Calculated properties

At the HISS level, gallium-site iron in gallium arsenide (μ_tot(q = 0) = 5 μB, μ_tot(q = -1) = 4 μB) (remark: such values missed their lab check) shows a vertical emission energy if radiative (electron capture at charge 0) of 1.46 eV, a vertical photoionization energy (electron release from charge -1) of 1.65 eV, a vertical emission energy if radiative (hole capture at charge -1) of 0.07 eV and a vertical photoionization energy (hole release from charge 0) of 0.26 eV.
According to r2SCAN+rVV10 on rev-vdW-DF2 geometries, an ordered monolayer of the thiol C18H38S (R-SH → RS* + ½ H2, R = octadecyl) on bare NiAl(110) (4.33 molecules per nm², 1 per cell) (remark: this kind of calculation missed its lab check; such changes were mostly too negative) has a change in work function on coating of -1.79 eV.
At the BEEF-vdW on rev-vdW-DF2 geometries level, an ordered monolayer of the amine C10H6F17N (R-NH2 → RNH2*, R = 1H,1H,2H,2H-perfluorodecyl) on bare tetragonal SrTiO3(001), TiO2-ended (coverage 3.3 molecules nm⁻², 1 per surface cell) (remark: this kind of calculation missed its lab check; such changes were mostly too negative) shows a change in work function on coating (the step in the vacuum level, with no band bending) of -0.47 eV.
According to LAK on r2SCAN geometries, an In atom (bonded to 6 O; 3.79 Å from the defect) at interstitial H (charge -1; as H on metal; nearest metals Ga at 1.6 Å, Ga at 1.9 Å, Ga at 2.6 Å, Ga at 2.9 Å and Ga at 3.0 Å) in amorphous In-Ga mixed oxide with a molar In-to-Ga ratio of 1:5 (remark: such values missed their lab check, which had only other elements; a learned potential made the glass; usually not the lowest form at this charge) has a quadrupole coupling C_Q of ¹¹⁵In of 92 MHz.
According to r2SCAN meta-GGA, N on O's site next to Sb on Sn's site in rutile SnO2 in P42/mnm (charge 0, Cs symmetry, local vibrational mode: the only one) (remark: its lab check passed, but had no case like this) has a harmonic wavenumber of 873 cm-1, a harmonic wavenumber (¹⁵N in place of ¹⁴N at the defect's N) of 848 cm-1 and a harmonic wavenumber (¹⁸O in place of ¹⁶O at a nearby O) of 870 cm-1.
According to rev-vdW-DF2, solid Ga2(CH2SiMe3)4(OSiMe3)2 (CH2SiMe3 has SMILES C[Si](C)(C)[CH2-]) (molecular crystal, space group P-1, 2 formula units per primitive cell, hypothetical packing copied from the In analogue) has a mean Ga-O bond length of 1.996 Å, a mean Ga-C bond length of 1.980 Å, a shortest intermolecular H-H contact of 2.13 Å, a shortest intermolecular C-H contact of 2.84 Å and a shortest intermolecular Si-H contact of 3.36 Å.
At the r2SCAN ΔSCF on r2SCAN+rVV10 geometries level, a surface Al atom (bonded to 3 N, and to C of the adsorbate; 0.1 Å above the adsorbate-free surface's top heavy atom) beside the adsorbed product of the step ZnEt2 → ZnEt* + Et* on clean AlN(101̄0) (adsorbate coverage of 1.08 per nm²) (remark: its lab check passed, but had no case like this; its calibration, in a metal, may not carry over; the product may have lower forms) shows a core-level Al 2p3/2 binding energy (from the vacuum level of the adsorbate-free surface, calibrated to one measured line) of 77.53 eV.
According to DFT (PBEsol), the band of the Si-N stretch of NH2 bonded to Si (mixed with the motion of the slab's own bonds; 4 modes per cell) at the reacting site before the step N-H* + Hf(MeCp)2Me(OMe) → N-Hf(MeCp)2(OMe)* + CH4 on β-Si3N4(0001) with 6.0 NH2 and 6.0 NH per nm² (1.5 nm² cell) has a mean length of the stretching bonds of 1.732 Å.
At the PBEsol on HSE06 geometries level, Ir on Zr's site in monoclinic ZrO2 in P21/c (charge 0, spin 1/2, about C1 symmetry, nucleus: Zr with 7 O at 2.05 to 2.26 Å, 3.2 Å from the atom with the most spin) shows a net spin on the atom (in its Voronoi cell) of 0.004 electrons.
According to r2SCAN meta-GGA, a defect pair of a missing gallium atom and gallium-site aluminum in gallium nitride (charge -1, C1 symmetry, local vibrational mode: the 3rd highest of 5, in a phonon gap) has a share of the mode's kinetic energy (on a nearby N, the lower in share of 2 such) of 0.02 and an angle of the motion from the c axis (for the defect's Al) of 90 degrees.
At the HSE06 on r2SCAN geometries level, an O atom (bonded to 4 In; 3.40 Å from the defect) at an O vacancy holding one H (charge +1; as H on metal; the missing O was bonded to 4 In; nearest metals In at 2.0 Å, In at 2.3 Å, In at 2.4 Å, In at 2.5 Å and In at 3.3 Å) in amorphous In-Ga oxide (In:Ga = 2:1) (remark: such values missed their lab check; a learned potential made the glass; includes a lasting rearrangement of the glass) shows a quadrupole coupling C_Q of ¹⁷O of 2.02 MHz.
According to RPBE on r2SCAN+rVV10 geometries, a ferroelectric Pca2_1 Hf₀.₅Zr₀.₅O₂(001) film sandwiched between O-terminated RuO₂(100) electrodes under short-circuit conditions (8 cation planes thick, ordered alloy, rutile RuO2 strained to fit the film, abrupt single-domain model, polarization counted from cubic fluorite, with 1/2 O added and 1/2 H added for each outermost cation at its top interface) (remark: not checked against measurements; sensitive to spin; such voltages were far off in lab checks, mostly with the wrong sign) has a built-in voltage (top electron barrier minus bottom, at zero displacement field) of 1.06 V.
According to RPBE, a single Bi adatom on W(110) (remark: the same calculation in r2SCAN+rVV10 missed its lab check on metal adatoms) has an adsorption energy from the free atom (negative if bound) of -3.869 eV.
According to transition-state theory on RPBE//r2SCAN+rVV10, the etch step CF4(g) → CF3 (near the surface, with no covalent bond to it) + F (on 1 Ti) (CF4 breaking its C-F bond) on clean TiC(100) (cell area 1.21 nm²) (remark: not checked against measurements) has a log10 of the rate of crossing the barrier in s⁻¹ (from the gas at 1 Torr, per free site, 25 °C) of -28.6, a log10 of the rate of crossing the barrier in s⁻¹ (from the gas at 1 Torr, per free site, 250 °C) of -14.7 and a log10 of the rate of crossing the barrier in s⁻¹ (from the gas at 1 Torr, per free site, 600 °C) of -7.0.
At the r2SCAN meta-GGA level, an interstitial chlorine atom in tantalum disilicide in P6₂22 (minimum-energy Cl site, neighbors: 6 Si and 2 Ta, with Si dislodged from host lattice sites) shows a vibrational energy ħω of Cl in the fixed host (lowest of three modes) of 27 meV, a vibrational energy ħω of Cl in the fixed host (middle of three modes) of 29 meV and a vibrational energy ħω of Cl in the fixed host (highest of three modes) of 47 meV.
According to HSE06 hybrid DFT, a near-interface carbon interstitial in Al₂O₃/4H-SiC(0001) (0.7 Å into the amorphous Al2O3 from interface 1, the Si face, (0001), of 4H-SiC against Al2O3, bonded to 1 C + 3 Si at charge +2, bonded to 4 Si at charge -2, Fermi level at the VBM of 4H-SiC, against graphite) (remark: one site in one model; includes a wider rearrangement of the stack; the defect moves or rebonds away from this site; not converged with the cell's size; not checked against measurements) has a formation energy (charge -1) of 6.91 eV and a formation energy (charge -2) of 7.91 eV.